Relaxed structures from a DFT study of these cases:
- Sn on Ga's site with added H near the interface of amorphous HfO2 on amorphous InGaZnO4
- Sn on Ga's site near the interface of amorphous HfO2 on amorphous InGaZnO4

They can include metastable forms and reference structures, such as a clean host or a free molecule. Learned potentials proposed many of the starting structures, and made any amorphous part.

A periodic cell (Ga19HHf40In20O160SnZn20, charge +2), relaxed in r2SCAN:
261
Lattice="11 0 0 0 11 0 0 0 26.3517" pbc="T T T"
O 7.818 1.045 0.071
O 6.003 8.399 0.107
In 1.687 9.317 0.222
O 4.36 5.705 0.424
O 5.149 0.076 0.455
Ga 0.836 4.335 0.712
O 3.401 8.272 0.655
In 9.483 2.167 0.89
O 10.339 5.59 0.873
Zn 5.197 2.012 0.979
O 0.183 7.957 1.114
O 7.601 9.766 1.534
Zn 6.961 7.531 1.589
O 7.163 5.454 1.664
In 4.806 9.563 1.82
O 0.718 10.294 1.847
In 1.863 1.041 1.899
In 9.671 9.55 1.858
O 0.728 2.84 1.982
O 1.818 5.36 1.98
Zn 7.23 0.583 2.075
O 3.633 2.157 2.191
Ga 8.97 5.51 2.237
In 3.612 6.6 2.178
O 8.765 7.455 2.309
O 6.561 2.41 2.378
Ga 0.636 6.771 2.469
O 9.192 3.664 2.644
O 9.205 0.878 2.663
Zn 6.141 4.221 2.773
O 5.33 7.738 2.776
O 3.185 10.455 2.841
Zn 2.918 3.782 2.878
O 1.979 7.818 3.127
O 5.834 10.841 3.417
O 4.506 4.871 3.454
O 10.449 5.926 3.634
Ga 1.603 9.606 3.565
Zn 4.242 0.962 3.701
Zn 8.096 2.455 3.822
In 0.083 3.841 3.784
O 10.312 9.287 3.927
O 1.205 0.604 4.088
O 7.682 5.93 4.523
In 9.104 7.589 4.508
In 10.169 0.379 4.58
O 1.981 3.98 4.587
In 5.785 7.103 4.708
Ga 6.821 10.336 4.856
O 3.671 6.764 4.968
O 7.257 8.599 5.001
O 6.824 3.182 5.131
O 10.218 2.621 5.205
O 8.17 0.603 5.27
O 3.754 1.745 5.399
O 2.034 9.388 5.438
In 3.675 4.735 5.53
Ga 7.296 4.764 5.902
In 2.013 0.636 6.046
Zn 5.438 2.134 6.119
Ga 3 7.97 6.122
O 5.67 5.568 6.322
O 5.971 0.061 6.357
O 9.933 7.494 6.45
O 10.946 10.731 6.49
O 4.746 8.435 6.736
Zn 0.391 8.781 6.672
Ga 10.676 3.041 6.936
Ga 7.728 0.954 7.091
O 8.339 4.895 7.441
O 1.839 7.41 7.428
Ga 4.847 10.114 7.449
O 0.099 4.751 7.45
O 1.036 1.906 7.611
O 3.329 4.381 7.568
Ga 9.782 6.081 7.564
O 3.113 10.713 7.648
Zn 5.684 6.974 7.677
O 6.477 2.205 7.779
O 9.213 2.161 7.753
Zn 1.806 5.554 8.016
O 8.39 10.621 8.198
In 10.379 0.392 8.4
O 7.222 7.336 8.768
O 0.541 9.53 8.844
In 7.888 3.406 8.972
Zn 2.172 2.203 9.104
Ga 2.324 9.967 9.146
O 5.604 10.355 9.099
Ga 4.327 4.438 9.194
O 4.661 6.327 9.19
O 10.202 6.693 9.311
In 7.442 9.248 9.408
Zn 5.573 1.325 9.491
O 4.045 2.624 9.602
O 3.51 8.779 9.894
O 6.221 4.416 10.034
Ga 10.745 8.363 9.996
O 2.495 5.331 10.056
O 2.309 0.402 10.26
O 10.165 0.933 10.369
O 7.226 1.908 10.352
Ga 3.331 6.994 10.355
O 9.213 3.906 10.641
In 6.433 6.513 10.577
O 9.204 9.081 10.701
Ga 9.708 5.649 10.779
O 1.476 2.696 10.907
O 1.264 7.693 11.005
Ga 4.677 9.813 11.029
O 6.243 8.754 11.223
H 0.88 6.763 11.322
O 5.091 0.559 11.415
In 8.43 0.604 11.377
Zn 0.749 0.733 11.447
In 3.484 1.819 11.633
Ga 1.77 4.356 11.602
O 8.294 6.439 11.631
Zn 6.756 3.278 11.759
O 0.271 5.553 11.781
O 4.598 6.701 11.838
O 3.529 3.915 12.212
O 0.506 10.06 12.491
In 9.882 3.198 12.566
O 3.59 9.298 12.59
In 8.799 8.417 12.73
O 8.02 2.15 12.901
Ga 4.381 5.291 12.998
Sn 1.627 8.529 12.991
O 6.173 4.543 13.126
O 8.394 10.499 13.088
O 10.943 1.562 13.164
Zn 5.5 8.179 13.185
O 10.697 7.636 13.433
O 2.889 1.038 13.474
O 1.135 3.939 13.463
O 2.281 6.688 13.543
Zn 7.774 5.801 13.654
O 7.242 7.632 13.782
O 9.483 4.725 13.903
Zn 10.467 10.771 13.926
Hf 0.403 5.793 14.148
Zn 3.551 10.333 14.315
Hf 1.549 2.147 14.451
Hf 7.678 0.939 14.676
O 4.37 5.543 14.836
O 4.694 8.424 14.939
O 1.987 8.918 14.988
O 5.836 2.196 15.08
Hf 5.798 4.197 15.329
O 9.332 0.024 15.434
O 6.588 10.591 15.546
O 0.927 0.422 15.623
O 7.407 5.256 15.64
Hf 3.234 7.158 15.68
O 8.613 2.436 15.754
O 2.962 2.786 15.803
O 0.225 2.956 15.83
O 10.259 6.079 15.836
O 1.708 5.663 15.891
Hf 9.246 4.346 16.141
O 4.013 10.747 16.142
Hf 4.552 1.551 16.576
Hf 5.669 9.202 16.628
Hf 10.244 1.338 16.705
Hf 1.042 9.7 16.815
O 7.243 7.999 17.058
O 5.42 4.119 17.241
O 10.549 8.254 17.166
O 4.542 7.443 17.346
O 2.088 7.876 17.276
Hf 1.785 3.5 17.407
Hf 0.489 6.451 17.473
O 10.826 4.362 17.641
O 8.307 4.701 17.912
O 10.45 10.647 17.874
Hf 6.814 6.086 18.034
O 5.813 1.433 18.066
Hf 8.851 8.766 18.2
O 2.263 10.322 18.214
O 0.976 1.95 18.346
O 3.425 2.411 18.279
O 9.28 2.013 18.354
O 2.046 5.235 18.573
O 5.127 9.763 18.59
O 7.878 10.459 18.597
Hf 3.395 8.548 18.977
Hf 5.207 3.269 19.183
O 8.042 7.159 19.225
Hf 9.78 3.808 19.328
O 10.509 6.141 19.333
O 5.72 5.377 19.522
Hf 2.485 0.883 19.627
Hf 9.538 0.442 19.679
Hf 6.206 0.186 19.776
O 1.532 7.848 19.755
O 9.851 8.993 19.988
O 6.801 2.574 20.186
O 4.491 1.288 20.342
Hf 1.311 5.82 20.396
O 8.543 4.787 20.503
O 0.445 0.231 20.555
O 4.172 7.607 20.567
O 2.911 9.99 20.56
O 0.389 4.032 20.677
O 9.616 2.237 20.81
O 4.134 3.872 20.781
Hf 9.187 6.671 20.942
O 7.993 0.201 20.972
Hf 0.664 9.183 21.081
O 2.209 2.036 21.315
O 5.908 9.894 21.461
Hf 4.596 5.768 21.556
Hf 7.507 3.555 21.779
O 0.069 7.021 21.784
Hf 0.329 2.244 21.882
O 7.864 7.834 21.877
O 2.488 5.969 21.993
O 6.44 5.238 22.203
Hf 4.084 9.242 22.229
Hf 4.068 2.357 22.303
Hf 7.823 9.784 22.425
O 2.001 8.718 22.583
O 10.02 9.58 22.56
O 3.96 0.234 22.815
O 8.861 5.57 22.846
O 6.095 2.448 22.882
O 5.002 7.393 23.045
O 4.08 4.306 23.194
O 8.648 2.875 23.319
O 0.561 0.813 23.439
O 0.352 3.404 23.517
Hf 7.178 6.714 23.539
Hf 1.467 6.988 23.469
O 8.455 0.084 24.039
O 7.169 8.742 24.122
O 3.204 2.124 24.269
Hf 9.632 4.409 24.378
Hf 10.343 10.421 24.39
O 6.066 0.3 24.547
O 3.896 9.27 24.485
Hf 7.224 2.008 24.61
O 0.028 6.022 24.587
O 2.891 6.355 24.714
Hf 4.071 0.245 24.846
O 5.822 5.831 24.843
O 0.558 8.623 24.879
Hf 1.156 2.061 24.996
Hf 3.953 4.352 25.16
O 8.43 6.333 25.243
Hf 4.529 7.432 25.296
O 5.516 3.049 25.708
O 8.19 3.6 25.668
Hf 7.216 10.02 25.789
O 10.744 0.799 25.917
O 10.703 3.331 25.924
Hf 10.1 7.264 25.871
O 9.249 9.235 25.904
O 2.217 3.686 25.999
O 2.337 0.391 26.102
Zn 6.829 4.888 26.209

A periodic cell (Ga19HHf40In20O160SnZn20, charge +2), relaxed in r2SCAN:
261
Lattice="11 0 0 0 11 0 0 0 26.3517" pbc="T T T"
O 7.822 1.042 0.068
O 6.009 8.394 0.109
In 1.693 9.314 0.23
O 4.363 5.706 0.428
O 5.153 0.077 0.455
Ga 0.837 4.34 0.719
O 3.406 8.268 0.664
In 9.481 2.171 0.893
O 10.334 5.587 0.877
Zn 5.204 2.014 0.988
O 0.191 7.955 1.118
O 7.599 9.767 1.536
Zn 6.966 7.531 1.599
O 7.162 5.451 1.681
In 4.812 9.564 1.821
O 0.723 10.294 1.848
In 1.863 1.043 1.903
In 9.674 9.561 1.861
O 0.736 2.847 1.989
O 1.82 5.368 1.982
Zn 7.237 0.586 2.075
O 3.636 2.156 2.191
Ga 8.971 5.515 2.248
In 3.62 6.599 2.193
O 8.774 7.462 2.307
O 6.581 2.413 2.369
Ga 0.642 6.778 2.479
O 9.224 0.864 2.647
O 9.198 3.665 2.654
Zn 6.154 4.215 2.818
O 5.337 7.745 2.783
O 3.188 10.452 2.838
Zn 2.917 3.778 2.881
O 1.982 7.824 3.139
O 5.834 10.849 3.412
O 4.499 4.871 3.451
O 10.451 5.934 3.641
Ga 1.606 9.612 3.575
Zn 4.234 0.955 3.702
Zn 8.107 2.451 3.831
In 0.087 3.849 3.789
O 10.323 9.294 3.928
O 1.219 0.608 4.091
O 7.683 5.964 4.522
In 9.118 7.604 4.518
In 10.182 0.385 4.578
O 1.983 3.991 4.589
In 5.793 7.143 4.727
Ga 6.827 10.359 4.851
O 3.679 6.782 4.966
O 7.278 8.628 5.004
O 6.803 3.226 5.091
O 8.169 0.648 5.238
O 10.222 2.619 5.202
O 3.752 1.747 5.392
O 2.049 9.406 5.45
In 3.675 4.753 5.529
Ga 7.293 4.792 5.891
In 2.027 0.633 6.06
Zn 5.436 2.153 6.095
Ga 3.005 7.983 6.124
O 5.664 5.582 6.317
O 5.982 0.076 6.355
O 9.938 7.515 6.47
O 10.961 10.739 6.483
O 4.755 8.456 6.727
Zn 0.405 8.793 6.718
Ga 10.673 3.041 6.934
Ga 7.743 0.983 7.072
O 0.099 4.754 7.423
O 8.351 4.914 7.414
O 1.857 7.413 7.438
Ga 4.87 10.128 7.465
O 1.032 1.908 7.621
O 3.324 4.396 7.562
Ga 9.8 6.092 7.574
O 6.478 2.231 7.744
Zn 5.602 6.96 7.691
O 3.146 10.748 7.681
O 9.213 2.168 7.753
Zn 1.792 5.552 8.014
O 8.432 10.625 8.127
In 10.405 0.387 8.399
O 7.195 7.294 8.727
O 0.586 9.533 8.837
In 7.864 3.449 8.928
Zn 2.134 2.204 9.137
O 5.702 10.372 9.086
Ga 4.269 4.453 9.217
O 4.577 6.354 9.216
Ga 2.366 9.972 9.183
O 10.283 6.679 9.325
In 7.542 9.205 9.287
Zn 5.558 1.356 9.457
O 4.012 2.619 9.595
O 3.641 8.823 9.85
O 6.167 4.434 10.005
O 2.437 5.323 10.044
Ga 10.902 8.325 10.06
O 2.292 0.403 10.302
O 7.205 1.952 10.304
O 10.168 0.927 10.366
Ga 3.194 7.051 10.362
In 6.371 6.516 10.541
O 9.137 3.945 10.593
O 9.277 9.037 10.618
Ga 9.716 5.673 10.778
O 1.442 2.698 10.941
O 1.45 7.834 11.007
Ga 4.815 9.819 10.978
O 6.395 8.756 11.187
In 8.403 0.674 11.331
O 5.12 0.574 11.397
Zn 0.732 0.701 11.472
In 3.482 1.808 11.634
Ga 1.758 4.377 11.587
O 8.248 6.427 11.598
Zn 6.795 3.321 11.717
O 4.548 6.725 11.841
O 0.119 5.319 11.927
O 3.546 3.925 12.14
In 9.931 3.241 12.488
In 8.438 8.463 12.491
O 0.491 9.996 12.521
O 3.717 9.31 12.599
O 8.044 2.181 12.866
Sn 1.77 8.565 12.918
Ga 4.428 5.258 12.951
O 8.339 10.518 13.013
O 6.201 4.543 13.111
O 10.92 1.558 13.153
Zn 5.366 8.107 13.229
O 2.877 1.007 13.467
O 1.263 3.9 13.55
O 2.179 6.712 13.572
O 10.39 7.591 13.568
Zn 7.821 5.796 13.665
O 7.125 7.579 13.768
Zn 10.367 10.736 13.85
O 9.458 4.647 13.964
Hf 0.455 5.666 14.163
Zn 3.597 10.358 14.356
Hf 1.524 2.077 14.476
H 10.124 7.801 14.481
Hf 7.629 0.962 14.632
O 4.368 5.552 14.79
O 5.816 2.192 15.017
O 4.645 8.448 14.991
O 1.979 8.921 14.965
Hf 5.799 4.199 15.299
O 9.289 0.015 15.381
O 6.569 10.58 15.493
O 0.895 0.403 15.65
O 7.389 5.269 15.692
Hf 3.227 7.144 15.707
O 8.543 2.411 15.776
O 2.91 2.734 15.83
O 0.16 2.927 15.831
O 10.284 6.05 15.829
O 1.73 5.607 15.922
Hf 9.253 4.3 16.142
O 4.023 10.788 16.18
Hf 4.568 1.609 16.591
Hf 5.662 9.231 16.646
Hf 10.188 1.297 16.68
Hf 1.046 9.693 16.813
O 7.258 8.037 17.047
O 10.542 8.239 17.111
O 5.311 3.95 17.159
O 2.078 7.86 17.276
Hf 1.776 3.477 17.428
O 4.54 7.448 17.355
Hf 0.49 6.43 17.482
O 10.831 4.353 17.646
O 8.322 4.68 17.92
O 10.424 10.617 17.86
Hf 6.88 6.104 18.011
O 5.819 1.411 18.082
Hf 8.87 8.791 18.189
O 2.251 10.302 18.228
O 3.414 2.395 18.312
O 0.966 1.942 18.384
O 9.28 2.001 18.352
O 2.045 5.224 18.588
O 5.128 9.756 18.613
O 7.878 10.467 18.598
Hf 3.4 8.536 18.991
Hf 5.215 3.261 19.183
O 8.07 7.167 19.211
Hf 9.787 3.79 19.333
O 10.515 6.142 19.334
O 5.747 5.332 19.42
Hf 2.485 0.878 19.633
Hf 9.545 0.438 19.688
Hf 6.209 0.184 19.792
O 1.537 7.842 19.763
O 9.863 9.004 19.98
O 6.812 2.569 20.193
O 4.5 1.287 20.361
Hf 1.313 5.816 20.406
O 8.553 4.781 20.505
O 0.453 0.224 20.562
O 4.175 7.581 20.572
O 2.922 9.98 20.57
O 0.387 4.033 20.689
O 9.625 2.227 20.814
O 4.153 3.881 20.786
Hf 9.193 6.663 20.948
O 8.001 0.193 20.977
Hf 0.669 9.181 21.089
O 2.215 2.039 21.32
O 5.912 9.887 21.477
Hf 4.576 5.765 21.59
Hf 7.505 3.56 21.783
O 0.066 7.02 21.79
Hf 0.336 2.243 21.89
O 7.87 7.829 21.875
O 2.478 5.963 22.011
O 6.437 5.25 22.183
Hf 4.085 9.246 22.244
Hf 4.071 2.356 22.307
Hf 7.83 9.779 22.431
O 2.003 8.714 22.592
O 10.028 9.575 22.562
O 3.961 0.234 22.823
O 8.856 5.564 22.849
O 6.094 2.455 22.887
O 4.996 7.39 23.06
O 4.078 4.311 23.203
O 8.645 2.876 23.325
O 0.567 0.811 23.443
O 0.352 3.402 23.523
Hf 7.179 6.712 23.544
Hf 1.462 6.991 23.486
O 8.46 0.077 24.041
O 7.175 8.735 24.125
O 3.208 2.126 24.273
Hf 9.63 4.407 24.387
Hf 10.348 10.42 24.395
O 6.07 0.298 24.546
O 3.898 9.272 24.495
Hf 7.222 2.009 24.616
O 0.023 6.022 24.595
O 2.889 6.356 24.723
O 5.826 5.824 24.845
Hf 4.074 0.248 24.856
O 0.56 8.62 24.887
Hf 1.158 2.061 25.003
Hf 3.955 4.35 25.172
O 8.429 6.33 25.246
Hf 4.531 7.429 25.307
O 5.517 3.044 25.711
O 8.19 3.6 25.678
Hf 7.218 10.019 25.791
O 10.745 0.799 25.918
O 10.705 3.331 25.93
Hf 10.097 7.263 25.884
O 9.252 9.235 25.91
O 2.217 3.687 26.005
O 2.338 0.391 26.105
Zn 6.829 4.89 26.226

A periodic cell (Ga19HHf40In20O160SnZn20, charge +2), relaxed in HSE06:
261
Lattice="11 0 0 0 11 0 0 0 26.3517" pbc="T T T"
O 7.986 1.105 0.054
O 6.085 8.462 0.133
In 1.707 9.337 0.33
O 4.395 5.811 0.437
O 5.183 0.179 0.566
Ga 0.811 4.345 0.737
O 3.458 8.338 0.689
O 10.344 5.614 0.847
In 9.643 2.094 0.969
Zn 5.188 2.12 1.073
O 0.149 7.99 1.161
O 7.696 9.838 1.499
O 7.178 5.446 1.611
Zn 6.927 7.482 1.609
In 9.694 9.533 1.931
In 4.841 9.615 1.863
Zn 7.251 0.652 2.018
In 1.886 1.036 1.983
O 0.708 2.83 2.011
O 1.8 5.387 1.996
O 0.745 10.291 1.969
Ga 8.976 5.532 2.195
In 3.608 6.642 2.186
O 3.601 2.185 2.26
O 8.732 7.468 2.325
O 6.572 2.46 2.446
Ga 0.638 6.804 2.505
O 9.202 3.704 2.646
O 9.232 0.897 2.69
O 5.315 7.775 2.809
Zn 2.892 3.82 2.916
Zn 6.171 4.301 2.857
O 3.228 10.456 2.955
O 2 7.859 3.093
O 5.867 10.884 3.393
O 4.47 4.938 3.453
O 10.426 5.971 3.632
Zn 4.285 1.003 3.743
Ga 1.674 9.619 3.679
In 0.048 3.907 3.8
Zn 8.078 2.515 3.871
O 10.175 9.331 4.029
O 1.23 0.594 4.175
O 7.57 6.001 4.505
In 8.986 7.608 4.506
In 10.135 0.454 4.567
O 1.929 4.008 4.614
In 5.664 7.228 4.788
Ga 6.797 10.402 4.872
O 3.554 6.8 5.05
O 7.178 8.658 5.039
O 6.742 3.299 5.115
O 10.138 2.663 5.163
O 8.109 0.688 5.277
O 3.726 1.916 5.356
In 3.656 4.773 5.519
O 1.798 9.198 5.547
Ga 7.201 4.867 5.902
In 1.952 0.996 6.101
Zn 5.382 2.24 6.145
O 5.877 0.116 6.33
O 5.6 5.691 6.331
Ga 2.879 7.928 6.285
O 9.855 7.548 6.442
O 10.88 0.007 6.484
Zn 0.077 9.048 6.496
O 4.628 8.504 6.763
Ga 10.485 3.067 6.918
Ga 7.618 0.991 7.104
O 10.957 4.799 7.254
O 8.243 4.938 7.422
O 3.391 4.363 7.53
Ga 9.674 6.122 7.543
Ga 4.742 10.198 7.452
O 3.022 10.885 7.548
O 0.948 2.126 7.656
O 6.374 2.242 7.782
O 9.077 2.211 7.775
Zn 5.502 7.006 7.768
O 2.05 7.191 7.781
Zn 1.685 5.203 7.924
O 8.321 10.628 8.127
In 10.254 0.448 8.427
O 0.426 9.542 8.604
O 7.065 7.386 8.795
In 7.685 3.471 8.952
Ga 2.158 10.154 9.028
O 5.574 10.46 9.065
Zn 1.9 2.348 9.322
Ga 4.176 4.51 9.301
O 4.466 6.446 9.327
O 10.097 6.626 9.283
In 7.396 9.286 9.382
Zn 5.369 1.427 9.586
Ga 2.732 7.197 9.571
O 3.442 8.979 9.593
O 3.853 2.692 9.679
Ga 10.716 8.324 9.817
O 2.324 5.304 9.896
O 6.06 4.515 10.017
O 1.982 0.499 10.204
O 10.083 0.986 10.369
O 7.062 1.951 10.354
O 9.201 9.068 10.531
In 6.257 6.614 10.617
O 8.87 3.959 10.659
O 1.264 7.871 10.702
Ga 9.551 5.665 10.79
Ga 4.627 9.835 10.822
O 1.393 2.9 11.132
O 6.196 8.883 11.2
O 4.76 0.557 11.402
In 8.338 0.726 11.368
Zn 0.591 0.472 11.539
Ga 1.831 4.686 11.635
O 8.17 6.533 11.61
Zn 6.885 3.453 11.748
In 3.285 1.951 11.768
O 10.965 5.138 11.839
O 3.563 4.042 12.196
O 4.919 6.845 12.242
O 3.42 9.053 12.334
In 10.063 3.234 12.405
H 3.866 8.162 12.358
O 0.217 9.83 12.545
In 8.891 8.439 12.556
Sn 1.407 8.247 12.751
O 7.969 2.165 12.886
O 2.109 6.3 12.924
O 8.206 10.453 12.94
O 10.742 1.427 13.06
Ga 4.483 5.306 13.09
O 6.266 4.533 13.266
O 10.612 7.409 13.281
Zn 5.922 8.198 13.31
O 2.567 0.894 13.431
O 1.021 3.769 13.75
Zn 7.822 5.841 13.762
O 9.381 4.61 13.925
Zn 10.086 10.749 13.913
O 7.607 7.722 13.977
Hf 0.341 5.662 14.09
Zn 3.351 10.189 14.235
Hf 7.201 1.114 14.526
Hf 1.232 1.936 14.551
O 5.34 2.123 14.719
O 2.065 8.627 14.699
O 4.47 5.529 14.938
O 4.814 8.589 14.864
O 8.665 0.015 15.382
Hf 5.888 3.994 15.369
O 0.461 0.12 15.483
O 10.447 2.468 15.616
O 7.699 2.71 15.641
O 1.777 5.949 15.621
Hf 3.431 7.202 15.649
O 5.965 10.917 15.723
O 10.268 5.919 15.835
O 7.352 5.306 15.901
O 2.528 2.425 15.998
Hf 9.294 4.114 16.02
O 3.255 10.713 16.129
Hf 4.494 1.32 16.512
Hf 9.813 0.905 16.679
Hf 5.891 9.118 16.694
Hf 1.369 9.749 16.794
O 4.872 3.467 16.975
O 7.529 8.091 17.058
O 10.774 8.227 17.098
Hf 0.644 6.352 17.301
O 4.693 7.557 17.252
O 2.286 7.9 17.259
O 0.231 4.157 17.364
Hf 2.114 3.376 17.726
O 8.793 4.632 17.885
Hf 7.375 6.021 17.878
O 10.714 10.605 17.901
O 5.888 1.289 18.047
Hf 9.178 8.804 18.204
O 9.458 1.99 18.306
O 3.513 2.01 18.408
O 2.338 10.267 18.44
O 8.194 10.564 18.445
O 2.283 5.271 18.464
O 5.32 9.687 18.586
O 6.107 4.973 18.83
O 1.102 2.244 18.99
Hf 3.53 8.46 18.973
Hf 5.375 3.089 19.069
Hf 10.267 3.726 19.224
O 10.823 6.016 19.247
O 8.437 7.157 19.193
Hf 9.813 0.446 19.735
Hf 6.411 0.193 19.759
Hf 2.686 0.766 19.838
O 1.616 7.953 19.753
O 10.022 9.174 20.013
O 6.977 2.442 20.151
O 3.926 6.885 20.198
Hf 1.671 5.967 20.318
O 8.848 4.643 20.393
O 4.718 1.202 20.472
O 3.299 9.837 20.64
O 0.702 0.185 20.69
O 4.437 3.839 20.747
O 9.902 2.227 20.764
O 0.65 4.178 20.802
O 8.199 0.136 20.929
Hf 9.43 6.496 20.902
Hf 0.779 9.166 21.158
O 2.457 2.017 21.491
O 6.1 9.833 21.463
Hf 7.712 3.546 21.671
O 0.23 7.057 21.741
Hf 4.584 5.668 21.753
O 8.13 7.752 21.845
Hf 0.562 2.384 21.892
O 6.569 5.245 22.05
O 2.516 5.85 22.144
Hf 4.297 2.342 22.355
Hf 4.282 9.369 22.386
Hf 8.02 9.694 22.367
O 2.174 8.717 22.638
O 10.188 9.536 22.618
O 8.955 5.467 22.764
O 4.176 0.293 22.94
O 6.325 2.477 22.899
O 5.076 7.423 22.901
O 8.911 2.812 23.179
O 4.2 4.252 23.253
O 0.665 0.859 23.491
Hf 7.285 6.692 23.46
Hf 1.56 6.996 23.488
O 0.531 3.442 23.592
O 8.575 0.072 23.999
O 7.239 8.743 24.055
Hf 9.742 4.402 24.321
O 3.319 2.132 24.39
Hf 10.485 10.435 24.41
Hf 7.516 1.931 24.489
O 0.113 6.043 24.584
O 4.065 9.329 24.559
O 6.186 0.363 24.663
O 2.998 6.401 24.726
O 5.895 5.929 24.815
O 0.666 8.655 24.945
Hf 4.189 0.307 25.004
Hf 1.252 2.065 25.041
O 8.539 6.387 25.119
Hf 3.945 4.404 25.232
O 8.167 3.668 25.406
Hf 4.62 7.476 25.356
Hf 10.159 7.285 25.843
Hf 7.349 10.015 25.771
O 5.46 3.236 25.899
O 10.698 3.305 25.947
O 9.325 9.242 25.855
O 10.874 0.766 25.973
O 2.223 3.737 26.057
O 2.42 0.374 26.211
Zn 6.795 4.801 26.174
